Q: What does r2SCAN+rVV10 give for Ca-substituted polar orthorhombic Hf₀.₂₅Zr₀.₇₅O₂ with Ca on 3.12% of cation sites and 1.56% of the O sites vacant to compensate it (no applied stress, one SQS realization with cell contents Zr₂₄Hf₇CaO₆₃) (remark: not checked against measurements)?
A: The ⟨ε_∞⟩ is 4.92.

Task: estimate the CCSD(T)//ωB97X-D3(BJ) result for the gas-phase dissociative ionization e⁻ + TiF(NMe2) → TiF⁺ + NMe2 + 2 e⁻ (remark: not checked against measurements).
Answer: thermodynamic threshold (T = 0 K) 10.72 eV

Q: What does r2SCAN meta-GGA give for an H atom (nearest O at 0.988 and 2.83 Å; its O has Ga at 1.93 Å (which has 4 O), Ga at 1.94 Å (4 O)) at an O vacancy holding two H (charge +1; as one H on metal and a hydroxyl; the missing O was bonded to 3 Ga; nearest metals Ga at 1.9 Å, Ga at 1.9 Å, Ga at 2.5 Å, Ga at 3.3 Å and Ga at 3.5 Å) in amorphous Ga2O3 (remark: not checked against measurements; a learned potential made the glass; this form is never the stable one in HSE06)?
A: The isotropic ¹H HFCC is -3.7 MHz, the ¹H A-tensor principal value (smallest by absolute value) is -15.8 MHz, the principal value of A(¹H) with the second-largest magnitude is -20.1 MHz and the largest-magnitude principal value of the ¹H hyperfine tensor is 24.8 MHz.

Q: What does r2SCAN meta-GGA give for an In atom (bonded to 5 O; 3.96 Å from the defect) (the higher in shift of 2 such) at an O vacancy (charge 0; the missing O was bonded to 3 In; nearest metals In at 1.9 Å, In at 2.4 Å, In at 3.1 Å, In at 3.7 Å and In at 3.8 Å) in amorphous In₂O₃ (remark: not checked against measurements; a learned potential made the glass; the structure isn't a minimum in HSE06; it may ionize in a larger cell; includes a lasting rearrangement of the glass; with the core hole its sign may differ)?
A: The initial-state In 1s core-level shift (CLS) from the mean In binding energy in the defect-free film is 0.33 eV and the initial-state ΔBE(In 1s) vs. the same atom without the defect is 0.08 eV.

Task: estimate the ωB97M-V//PBE0-D3(BJ) result for the gas-phase reaction IrCp(C2Me2)(CO) → IrCp(C2Me2) + CO (C2Me2: 2-butyne) (remark: not checked against measurements).
Answer: BDE_298 96.3 kJ mol⁻¹, reaction Gibbs energy, Δ_rG, at T = 298 K and p = 1 bar 47 kJ mol⁻¹, reaction Gibbs energy, Δ_rG, at T = 500 K and p = 1 bar 15 kJ mol⁻¹ and reaction Gibbs energy, Δ_rG, at T = 700 K and p = 1 bar -17 kJ mol⁻¹

Task: estimate the r2SCAN meta-GGA result for the exchange of a host Ca atom with a neighboring Ca vacancy in calcium monosilicide (CaSi) [Cmcm] (jump vector (0, 0.28, -0.5) in fractional coordinates, jump length 3.55 Å) (remark: not checked against measurements).
Answer: migration barrier 1.24 eV

Task: estimate the ωB97M-V//ωB97X-D3(BJ) result for gaseous (CH3)2CHNHCH(CH2)CH3 (remark: not checked against measurements).
Answer: adiabatic electron affinity 0.37 eV

Q: What does rev-vdW-DF2//r2SCAN+rVV10 give for HfCl4 adsorbed on a full inhibitor layer of trimethoxy(propyl)silane (bound by Si(nPr)(OMe)3 + H* → SiC5H13O2* + CH4O; 2.8 per nm²), less one molecule per cell, on non-crystalline SiO₂ with 4.1 surface OH groups per square nanometer (lateral cell area: 1.45 nm²) (remark: not checked against measurements; one patch of a glass that a learned potential made; the slab has a lower form)?
A: The ΔE_ads for the molecularly adsorbed state (negative = stable) is -1.04 eV.